Calculated properties

compound	space group	theory	net magnetic moment μ [μB per atom]
HfFeRh4Zn2	No. 123	r²SCAN	0.54
Cs3Ac3PaS8	No. 166	r2SCAN+rVV10	0.07
NiV2(PO4)3	No. 2	r2SCAN+U	0.17
Sc4Co3In	No. 123	r²SCAN	0.18